DFT results

nitrogen dangling bond with two N–Si back bonds near the interface between SiO2 and Si3N4, 3.7 Å into the a-Si3N4 from interface 2 | DFT-HSE06 (remark: one site in one model; this method missed its lab check) | E_t − E_v (0/-1), a-Si3N4: 1.11 eV